Calculated properties

Task: estimate the r2SCAN on r2SCAN+rVV10 geometries result for Ce in place of Zr at the 180° domain wall on (010) in polar orthorhombic (Pca21) ZrO2 (with the tetragonal pattern reversed and the polar layers in register, which is locally Pbca, charge 0, defect at (0, 0, 0) of the non-polar parent's cell, one defect per 54 Å² of wall, wall moving with oxygen crossing the cation plane) (remark: not checked against measurements).
Answer: energy barrier for the DW to step through the point defect, easy direction of motion 0.762 eV, ΔE‡ of the domain-wall step through the defect, harder direction 0.802 eV, overall DW propagation barrier across the defect site (easier direction) 0.785 eV, overall energy barrier for the domain wall to pass the defect, harder direction 0.802 eV and activation energy for motion of an equal area of pristine domain wall 0.688 eV

Q: What does LDA on r2SCAN+rVV10 geometries give for a proton bound to N at the 180° domain wall on (21-30) in wurtzite AlN (an IDB* with a kink every 2½ cells, whose step moves those kinks, charge +1, one defect per 123 Å² of wall) (remark: not checked against measurements; a lower path may be missing; uncorrected for its images' field, which can attract the wall)?
A: The energy barrier for the DW to step through the point defect, easy direction of motion is 0.925 eV, the ΔE‡ of the domain-wall step through the defect, harder direction is 0.926 eV, the overall DW propagation barrier across the defect site (easier direction) is 2.023 eV and the overall energy barrier for the domain wall to pass the defect, harder direction is 2.081 eV.

Q: What does PBEsol on r2SCAN+rVV10 geometries give for substitutional B on the Ga site at the 180° domain wall lying in the (11-20) plane of wurtzite GaN ((11-20) armchair IDB, defect in the 0 charge state, 114 Å² of wall per defect, wall constrained to stay flat while moving) (remark: not checked against measurements)?
A: The energy barrier for the DW to step through the point defect, easy direction of motion is 2.158 eV, the ΔE‡ of the domain-wall step through the defect, harder direction is 2.158 eV, the overall DW propagation barrier across the defect site (easier direction) is 2.420 eV, the overall energy barrier for the domain wall to pass the defect, harder direction is 2.420 eV and the activation energy for motion of an equal area of pristine domain wall is 2.176 eV.

Task: estimate the PBEsol on r2SCAN+rVV10 geometries result for Na in place of Zn at the 180° domain wall on (21-30) in wurtzite ZnO (an IDB* with a kink every 2½ cells, whose step moves those kinks, charge -1, one defect per 89 Å² of wall) (remark: not checked against measurements; uncorrected for its images' field, which can attract the wall).
Answer: energy barrier for the DW to step through the point defect, easy direction of motion 0.403 eV, ΔE‡ of the domain-wall step through the defect, harder direction 0.407 eV, overall DW propagation barrier across the defect site (easier direction) 0.611 eV and overall energy barrier for the domain wall to pass the defect, harder direction 0.658 eV

Q: What does PBEsol on r2SCAN+rVV10 geometries give for substitutional Y on the Ga site at the 180° domain wall lying in the (11-20) plane of wurtzite GaN ((11-20) armchair IDB, defect in the 0 charge state, 114 Å² of wall per defect, wall constrained to stay flat while moving) (remark: not checked against measurements)?
A: The energy barrier for the DW to step through the point defect, easy direction of motion is 1.910 eV, the ΔE‡ of the domain-wall step through the defect, harder direction is 1.911 eV, the overall DW propagation barrier across the defect site (easier direction) is 2.318 eV, the overall energy barrier for the domain wall to pass the defect, harder direction is 2.318 eV and the activation energy for motion of an equal area of pristine domain wall is 2.176 eV.

Task: estimate the r2SCAN+rVV10 result for Ta substituting for Hf at the 180° domain wall on (100) in ferroelectric orthorhombic (Pca2_1) HfO2 (tetragonal-reversed, polar-in-register wall, charge +1, position (0, 0, 0) of the non-polar parent unit cell, one defect every 51 Å² of wall, wall advancing by O crossing the cation plane) (remark: not checked against measurements; a well on the path isn't counted; uncorrected for its images' field, which can attract the wall).
Answer: energy barrier for the DW to step through the point defect, easy direction of motion 0.156 eV, ΔE‡ of the domain-wall step through the defect, harder direction 0.229 eV, overall DW propagation barrier across the defect site (easier direction) 0.170 eV and overall energy barrier for the domain wall to pass the defect, harder direction 0.229 eV

Task: estimate the PBEsol on r2SCAN+rVV10 geometries result for an O vacancy at the 180° domain wall on (100) in polar orthorhombic (Pca2₁) ZrO2 (opposite tetragonal pattern on the two sides of the wall, polar layers matched, in the 0 charge state, at (0.25, 0.25, 0.25) of the non-polar parent cell, 4-fold O position, 51 Å² wall area per defect, oxygen crosses the cation plane during wall motion) (remark: not checked against measurements).
Answer: energy barrier for the DW to step through the point defect, easy direction of motion 0.061 eV, ΔE‡ of the domain-wall step through the defect, harder direction 0.177 eV, overall DW propagation barrier across the defect site (easier direction) 0.204 eV, overall energy barrier for the domain wall to pass the defect, harder direction 0.208 eV and activation energy for motion of an equal area of pristine domain wall 0.086 eV

Task: estimate the LDA on r2SCAN+rVV10 geometries result for W substituting for Hf at the 180° domain wall on (010) in ferroelectric orthorhombic (Pca2_1) HfO2 (unflipped tetragonal distortion, zero polar-layer shift across the wall, q = +2, defect at x = 0, y = 0, z = 0 of the nonpolar parent cell, areal density 1/(53 Å²) on the wall, wall migration with oxygen remaining in the same tetrahedral hole) (remark: not checked against measurements; uncorrected for its images' field, which can attract the wall; may be far too low, as this method favours a form midway through the step).
Answer: energy barrier for the DW to step through the point defect, easy direction of motion 0.464 eV and ΔE‡ of the domain-wall step through the defect, harder direction 0.630 eV